Calculated properties

| Formula | Symmetry | Case | Method | Remark | Result |
|---|---|---|---|---|---|
| F on O's site in amorphous InGaZnO4 (cooled at 270 K/ps) | - | at an O site originally bonded to Ga at 1.80 Å, In at 2.16 Å, In at 2.17 Å | DD-PBE0 | a learned potential made the glass; not checked against measurements; one site in one model | (+1/-1) level's depth below the conduction band minimum 0.14 eV |
| magnesium aluminate spinel | - | Asᵢ center | DD-RSH-CAM | a lower state may be missing; an unsure finite-size correction; the host's gap may be too wide; this method missed its lab check | (+5/+3) level relative to the valence band maximum 3.41 eV; (+5/+3) level's depth below the conduction band minimum 5.83 eV |
| Zr(NEtMe)4 adsorbed on α-cristobalite SiO2(101) with 4.9 single silanols per nm² | - | non-dissociative adsorption, θ = 0.61 nm⁻² | r2SCAN+rVV10 | at best metastable, as a reacted form is lower in r2SCAN+rVV10 | O-H(surf)···N hydrogen bond length (shortest, H···N) 1.56 Å; largest Zr-N bond length change upon adsorption 0.124 Å; largest C-N bond length change upon adsorption 0.018 Å |
| first intermediate along the pathway for aqueous Ti–O cleavage by HCl in TiO₂ modeled as the Ti(OH)₂F-OTi(OH)₃ cluster | - | 3 further explicit waters, etchant at 1 mol/L, its parts already together, a path on which the metal first binds the new group; at this point: with the bond whole and a new group other than water on the metal | B3LYP-D4/C-PCM | - | Ti-O bond distance (bond to the leaving group) 1.787 Å; length of the new Ti-Cl bond 2.382 Å; angle θ between the newly formed bond and the bond to the leaving group (LG) 95 deg |
| Lu-Ni-Ga compound LuNiGa₂ | Cmcm, no. 63 | after r2SCAN structural relaxation, unit cell with a < c < b | DFT (r2SCAN) | - | product of bulk resistivity and electron mean free path for current along a, with constant mean free path 11.7 ×10⁻¹⁶ Ω m²; product of bulk resistivity and electron mean free path for current along b, with constant mean free path 19.9 ×10⁻¹⁶ Ω m²; ρ₀λ product along c (constant mean free path approximation) 21.7 ×10⁻¹⁶ Ω m²; product of bulk resistivity and electron mean free path ρ0λ (constant λ, conductivity averaged over directions) 16.5 ×10⁻¹⁶ Ω m² |
| CN(ads) layer on HfSi(210) (Si-term., b < c < a) | - | simulation cell of 1.07 nm² in the surface plane | rev-vdW-DF2 | the surface itself rearranges; at best metastable in rev-vdW-DF2 | work function at a coverage of 9.4 per nm² 7.16 eV; average Bader charge per adsorbate at a coverage of 9.4 nm⁻² -1.06 e |
| HF-promoted Si–O hydrolysis in water of Si(CH₃)(OH)₂-OSiH₃ (a cluster model of low-k organosilicate glass) | - | 1 M etchant, +3 explicit H2O, direct reaction, no adduct formed | LC-ωPBE-D3(BJ)/SMD//B3LYP-D4 | this method missed its lab check | Gibbs free energy barrier at 25 °C (largest rise from the reactants or any preceding minimum) 94.3 kJ/mol; log10 k (Eyring, per bond, k in s⁻¹, 25 °C, 1 M etchant) -3.7 |
| Zn(C₂H₅)₂Cl* on Ru(0001) | - | - | rev-vdW-DF2 | - | Bader charge on the adsorbate (net) -0.39 e; work-function difference between the surface with and without the adsorbate, one adsorbate per 1.02 nm² -1.04 eV; highest adsorbate normal-mode frequency (harmonic approximation) 2985 cm⁻¹ |
| gas-phase reaction MnCp2 + H2O → MnCp(OH) + CpH | - | - | transition-state theory on PBE0-D3(BJ) | not checked against measurements; the saddle lies below the separated products; a ground state's spin is unsure; the barrier from the reactants' complex may be much higher | log10 of the rate per molecule in s⁻¹ at a co-reactant partial pressure of 100 Pa and 200 °C -0.8; log10 of the rate per molecule in s⁻¹ at a co-reactant partial pressure of 100 Pa and 300 °C -0.3; log10 of the rate per molecule in s⁻¹ at a co-reactant partial pressure of 100 Pa and 400 °C 0.1 |
| Ga-P bond oxidation by H₂O₂ + H₃O⁺ (aqueous, Ga(OH)₂(H₂O)-PH₂ cluster as a model for GaP) | - | stepwise oxidation mechanism, with 3 additional explicit waters, etchant as a preformed complex at 1 M | ωB97M-V/C-PCM//B3LYP-D4 | this method missed its lab check; includes the metal's uptake of water; the metal may hold too few waters | ΔG‡ of TS4 measured from the separated reactants at 25 °C (step with 2 H transfers) -342.4 kJ/mol; Gibbs energy of the fourth intermediate relative to the separated reactants (with the bond whole and a new group other than water on the metal after the oxidant has split, 25 °C) -363.5 kJ/mol; Gibbs free energy of the fifth transition state (Ga–P bond cleavage) relative to the separated reactants at 25 °C -366.2 kJ/mol; G(product complex) − G(separated reactants) at 25 °C -390.8 kJ/mol |
| Co (0001), bare | - | reaction MoO2Br2 → MoO2Br* + Br*, 0.84 nm² supercell, gas pressure 10 Pa | transition-state theory on rev-vdW-DF2//r2SCAN+rVV10 | this method missed its lab check on sticking probabilities | log10(k_rev/s⁻¹) at 250 °C 10.5 |
| H⁺ fragment ion production via e⁻ + InH₂(NH₂) → InH(NH₂) + H⁺ + 2e⁻ in the gas phase | - | - | r2SCAN-D4//ωB97X-D3(BJ) | not checked against measurements | 0 K thermochemical limit for the reaction 16.54 eV |
| near-interface oxygen vacancy in a-HfO₂/a-InGaZnO₄ | - | 6.3 Å into the amorphous InGaZnO4 from interface 1, total charge +1, reaction: H in the O vacancy → the vacancy + H on a nearby anion | HISS | one path at one site in one model; not checked against measurements | activation barrier in the forward direction 1.55 eV; back-reaction barrier, Eb,rev 2.24 eV; reaction energy (negative = exothermic) -0.69 eV |
| reaction Ir(EtCp)(cod)* → Ir(cod)* + (EtCp)* on Si-terminated IrSi(011) (axes b < a < c) | - | cod: 1,5-cyclooctadiene | r2SCAN+rVV10//rev-vdW-DF2 | the same calculation in rev-vdW-DF2 missed its lab check; the barrier may be far too high, as the path may not begin at the reactant's lowest pose; DFT didn't follow the whole path | Ea from the adsorbed reactant 1.11 eV; transition-state energy referenced to the vapour-phase reactant -0.54 eV |
| RuCp2 adsorbed on β-Si3N4(0001) with 6.0 NH2 and 6.0 NH per nm² | - | non-dissociative adsorption, θ = 0.67 nm⁻² | RPA+rSE@PBEsol//r2SCAN+rVV10 | not checked against measurements | E_slab+ads − E_slab − E_ads,free -0.50 eV |
| *BH₂OC(CF₃)(CHC(CF₃)(O)) dissociation to *hfac + *BH₂ on Rh(111) | - | hfac: hexafluoroacetylacetonate | rev-vdW-DF2 | this method missed its lab check; a bond is so stretched that an adsorbate may be little more than its pieces; the barrier may be far too high, as the path may not begin at the reactant's lowest pose | Ea from the adsorbed reactant 0.71 eV |
| the aqueous cleavage of the Si-O bond of Si(OH)3-OSi(OH)3 (a cluster model of SiO2) by water | - | no further explicit waters, etchant at 1 mol/L, associative path | ωB97M-V/SMD//B3LYP-D4 | this method missed its lab check; the change with temperature is unreliable | Gibbs free energy barrier at 80 °C (largest rise from the reactants or any preceding minimum) 141.4 kJ/mol; log10 of the reaction rate per bond in 1/s from the Eyring equation for pure water at 80 °C -8.0; Gibbs free energy barrier at 160 °C (largest rise from the reactants or any preceding minimum) 150.3 kJ/mol; log10 of the reaction rate per bond in 1/s from the Eyring equation for pure water at 160 °C -5.2 |
| gas-phase fragmentation of SiOF(OH)⁺ to F⁺ and neutral SiO(OH) | - | - | ωB97M-V//ωB97X-D3(BJ) | not checked against measurements | energy of dissociation at 0 K 12.84 eV |
| bare TiN(100) surface | - | Si atom (bonded to H and 3 C) of intact adsorbed SiHMe3, adsorbate coverage of 0.86 per nm² | r2SCAN ΔSCF on r2SCAN+rVV10 geometries | not checked against measurements; the hole is probably overscreened in this small cell | core-level Si 2p3/2 binding-energy shift (relative to Si bonded to H and 3 C in gaseous SiHMe3, after adding the adsorbate-free surface's work function) -1.15 eV; final-state (screening) part of the Si 2p3/2 shift (relative to Si bonded to H and 3 C in gaseous SiHMe3, after adding the adsorbate-free surface's work function) -1.97 eV |
| Na₂Si₂O₅ with an amorphous structure | - | reaction Na-O + H2O → Na-OH + H-O of one molecule with one Na-O bond, for cleavage of one typical Na–O bond of length 2.23 Å, Na center bound to 5 O, departing O bound to 1 Si and 3 Na, angles at O of 97°, 97° and 134° to the bond | rev-vdW-DF2 on r2SCAN+rVV10 geometries | barely checked against measurements; a learned potential made the glass; other bonds change too; probably about 0.2 eV too low, to judge by coupled cluster on molecules; the search is unsure in glasses with a metal; includes the molecule's move from another atom, where it may react more easily; the attacked bond doesn't fully break | activation energy relative to the molecule's lowest-energy state next to the bond 1.65 eV |
| substrate-free HfO₂ film with a thickness of 8 cation layers, cut parallel to the (101) plane of the polar Pca21 crystal | - | polarization along c, fluorine substituted for oxygen 2:1 on both surfaces, 3 O replaced per surface per 36 Å² cell | r2SCAN+rVV10 | not checked against measurements; it may have no barrier to the lower form; only metastable | vacuum level difference between the polar faces (positive minus negative) -1.59 eV; ionisation energy minus that of the adsorbate-free film (taken from the bulk valence band edge, mean of both sides) 2.90 eV |
| gas-phase dissociative ionization e⁻ + Al(iPr)Cl2 → Al(iPr)Cl⁺ + Cl + 2 e⁻ | - | - | CCSD(T)//ωB97X-D3(BJ) | not checked against measurements | 0 K thermochemical limit for the reaction 11.86 eV |
| single In atom on free-standing graphene with a one-ring six-atom hole | - | - | RPBE on r2SCAN+rVV10 geometries | the same calculation in r2SCAN+rVV10 missed its lab check | binding energy at the most stable site, relative to the free atom (positive = bound) 4.73 eV; energy of the lowest-energy site referenced to the adatom on the pristine sheet -4.36 eV |
| monoclinic (P21/c) Hf0.5Zr0.5O2 with Sc on 6.25% of the cation sites and Ta on 6.25% of the cation sites | - | stress-free, one quasi-random Hf14Zr14Sc2Ta2O64 cell | hybrid DFT (HSE06) | not checked against measurements | orientationally averaged ε∞ 4.42 |
| indium phosphide | - | F_P center | r2SCAN+rVV10 | - | Bader charge on F for defect charge state q = +2 -0.81 e; Bader charge on F for defect charge state q = 0 -0.84 e |
| copper | Fm-3m, no. 225 | cleavage along a (111) plane doped with Pd at Cu sites, Pd coverage 4.52 atoms nm⁻² or 1 per 4 primitive 1×1 cells, no net cell charge, cleavage through a 2.06 Å interlayer gap, Pd on the relaxed free surface after separation | DFT (r2SCAN) | - | WF (of the face with Pd) 4.87 eV |
| aluminum bromide | P2₁/c, no. 14 | - | rev-vdW-DF2 | - | d_min(Al-Al) 3.341 Å; closest Al-Br contact 2.253 Å |
| bare (110)-oriented tungsten surface | - | ordered monolayer of the carboxylic acid C19H38O2 (R-COOH → RCOO* + ½ H2, R = octadecyl), molecules packed at 4.72 per nm², 1 to a cell | optB88-vdW on rev-vdW-DF2 geometries | not checked against measurements | reaction energy per molecule relative to the uncoated surface and gas-phase molecules (negative = favorable) -4.37 eV |
| HCHO* on Co/Si-terminated CoSi(100) | - | - | optB88-vdW//rev-vdW-DF2 | the same calculation in rev-vdW-DF2 missed its lab check | chemisorption or physisorption energy (negative if bound) -1.45 eV; E_form (ref. CH₄(g), H₂O(g), H₂(g)) 0.82 eV |
| substrate-free Hf₀.₅Zr₀.₅O₂ film with a thickness of 5 cation layers, cut parallel to the (111) plane of the polar Pca21 crystal | - | polar axis c, Hf and Zr in alternate planes, in-plane lattice relaxed, with areas as cut, with 1 × (OH⁻ added on the positive face and H⁺ added on the negative face) per 45 Å² cell | r2SCAN+rVV10 | not checked against measurements | ⟨M–O⟩ bond length of 2-coordinated O at the negative polar (P⁻) termination 1.98 Å; average net Bader charge of O with 2 cation neighbors at the P− surface -1.26 e; ⟨M–O⟩ bond length of 3-coordinated O at the negative polar (P⁻) termination 2.14 Å; average net Bader charge of O with 3 cation neighbors at the P− surface -1.33 e; ⟨M–O⟩ bond length of 4-coordinated O at the negative polar (P⁻) termination 2.17 Å; average net Bader charge of O with 4 cation neighbors at the P− surface -1.33 e |
| C in place of O in a stack of (010) monoclinic HfO₂ between (110) W electrodes | - | at interface 1, 1.4 Å away from the last atomic plane of the electrode, bonded to 1×Hf and 2×W, 9.4×10¹³ cm⁻² | LAK | one site in one model; the defect moves or rebonds away from this site | electron transfer to the electrode from the defect (QTAIM/Bader), number of electrons -0.57; net atomic charge of C from Bader analysis -1.90 e |
| amorphous In-Ga-Zn oxide (In:Ga:Zn = 1:1:2) | - | O atom (bonded to 1 In, 1 Ga and 2 Zn; 3.83 Å from the defect) at interstitial H (charge -1; as H on metal; nearest metals Zn at 1.7 Å, Zn at 1.9 Å, In at 2.2 Å, Zn at 2.7 Å and Ga at 3.5 Å) | HSE06 on r2SCAN geometries | such values missed their lab check; a learned potential made the glass; usually not the lowest form at this charge | C_Q(¹⁷O) 3.09 MHz |